## monoclinic ordered Cd0.2Zn0.8S0.4Te0.6 (Cm), neutral V_Zn center (site 1 of 4), pure-element reservoirs, 30-atom supercell
r2SCAN+D3(BJ) results
energy of formation: 2.79 eV

## rhombohedral Sc8C3NS3 (R-3m), neutral S_i center, pure-element reservoirs, 30-atom supercell
HSE06 hybrid DFT results
remark: doubtful: it includes the strain energy of another functional's geometry
energy of formation: -4.38 eV

## trigonal NbWSi3C5 (P3m1), neutral V_Nb center, pure-element reservoirs, 40-atom supercell
HSE06 hybrid DFT results
remark: doubtful: it includes the strain energy of another functional's geometry
energy of formation: 3.93 eV

## tetragonal La2AgBi (P4/mmm), neutral V_La center, pure-element reservoirs, 32-atom supercell
r2SCAN meta-GGA results
energy of formation: 1.44 eV

## Nb15In (Pm-3m), neutral Nb vacancy (site 4 of 4), 32-atom cell, In-rich
MACE-MPA-0 (machine-learned potential) results
energy of formation: 2.60 eV

## Cs2SrMnBr6 (P-3m1), neutral Br vacancy, 30-atom cell, from the pure elements
GGA-PBEsol results
energy of formation: 3.38 eV

## trigonal RbLiPbCl6 (P312), neutral Cl_i center, pure-element reservoirs, 27-atom supercell
r2SCAN meta-GGA results
energy of formation: 0.70 eV

## orthorhombic Ta2Rh3 (Fdd2), neutral O_i center, Rh-rich environment, 30 atoms per supercell
MACE-MPA-0 (machine-learned potential) results
energy of formation: -1.36 eV

## monoclinic ordered Mg0.5Zn0.5Se (Cm), neutral Mg_Zn center (site 3 of 3), pure-element reservoirs, 24-atom supercell
HSE06 hybrid DFT results
remark: doubtful: it includes the strain energy of another functional's geometry
energy of formation: -1.06 eV

## CaSb3 (C2/m), neutral Ca vacancy, 32-atom cell, Sb-rich
r2SCAN meta-GGA results
energy of formation: 1.06 eV

## monoclinic MnFe2Co3Ni6 (P2/m), neutral V_Fe center, pure-element reservoirs, 24-atom supercell
SevenNet-0 (machine-learned potential) results
energy of formation: 1.22 eV

## tetragonal ordered Sn0.25Si0.25Ge0.5 (P-4m2), neutral Sn_Si center, pure-element reservoirs, 32-atom supercell
PET-OMAD-S (machine-learned potential) results
energy of formation: 0.01 eV

## hexagonal Tl3BO3 (P63/m), neutral V_O center, pure-element reservoirs, 28-atom supercell
HSE06 hybrid DFT results
remark: doubtful: it includes the strain energy of another functional's geometry
energy of formation: 4.81 eV

## Ca3Mg4La (P4/mmm), neutral La-on-Mg antisite (next to 4 Ca and 4 La), 32-atom cell, from the pure elements
PET-OMAD-S (machine-learned potential) results
energy of formation: -0.13 eV

## trigonal PdZn2F6 (P-31m), neutral Xe_i center, pure-element reservoirs, 27-atom supercell
SevenNet-l3i5 (machine-learned potential) results
energy of formation: 4.21 eV

## In3Al5PAs7 (Cm), neutral Al-on-As antisite (site 7 of 7), 48-atom cell, from the pure elements
GGA-PBEsol results
energy of formation: 3.56 eV

## monoclinic ordered In0.2Ga0.8As0.8Sb0.2 (Cm), neutral In_As center (site 2 of 4), pure-element reservoirs, 30-atom supercell
GGA-PBEsol results
energy of formation: 2.12 eV

## hexagonal Ti4SiC2S (P-6m2), neutral V_S center, pure-element reservoirs, 32-atom supercell
DFT-LDA results
remark: doubtful: it includes the strain energy of another functional's geometry
energy of formation: 4.22 eV

## trigonal TaW4MoN6 (P3m1), neutral V_W center (site 3 of 4), pure-element reservoirs, 48-atom supercell
GGA-PBEsol results
energy of formation: 1.65 eV

## tetragonal Ca2Pd3AgSb4 (P-4m2), neutral V_Sb center (site 1 of 3), pure-element reservoirs, 30-atom supercell
GGA-PBEsol results
energy of formation: 1.18 eV

## tetragonal RbScF2Cl2 (P4/mmm), neutral V_Rb center, pure-element reservoirs, 24-atom supercell
HSE06 hybrid DFT results
remark: doubtful: it includes the strain energy of another functional's geometry
energy of formation: 6.15 eV

## Hf2PtS6 (P-3m1), neutral Pt vacancy, 36-atom cell, from the pure elements
r2SCAN+D3(BJ) results
energy of formation: 4.17 eV

## monoclinic ordered In0.5Ga0.25Al0.25P (Pm), neutral V_In center (site 2 of 4), pure-element reservoirs, 32-atom supercell
r2SCAN meta-GGA results
energy of formation: 4.50 eV

## rhombohedral ordered Ga0.125Al0.875As0.5Sb0.5 (R3m), neutral Ga_Sb center (site 1 of 4), pure-element reservoirs, 48-atom supercell
HSE06 hybrid DFT results
remark: doubtful: it includes the strain energy of another functional's geometry
energy of formation: 2.23 eV